DFT results

According to PET-OMat-S (machine-learned potential), Zr4Co7Si6 (space group Im-3m) has a B0 of 176 GPa.
At the r²SCAN level, ferroelectric NbLiO3 (space group R3c, #161) shows a B0 of 117 GPa. Experiment gives it a bulk modulus of 112 GPa.